First-principles data

Our DFT code (PBE, 216 sites) run on NV⁻ center in 3C-SiC with C at a back site under (−1.3, −2, +1.5)% strain finished: ZFS parameter D = 1122 MHz, transverse zero-field splitting E = 211 MHz, isotropic ¹³C HFCC at C1 = 55.4 MHz, anisotropic component b of the hyperfine interaction with ¹³C at C1 = 28.5 MHz
VASP (PBE) run on NV⁻ center in diamond under (+2, +2, −2)% strain finished: ZFS parameter D = 2579 MHz, transverse zero-field splitting E = 0.115 MHz, isotropic ¹³C HFCC at C1 = 86.9 MHz, anisotropic component b of the hyperfine interaction with ¹³C at C1 = 26.3 MHz
VASP (PBE) run on neutral VV center in 3C-SiC with a back Sn atom under (+1.5, −2, +1)% strain finished: ZFS parameter D = 1628 MHz, transverse zero-field splitting E = 109 MHz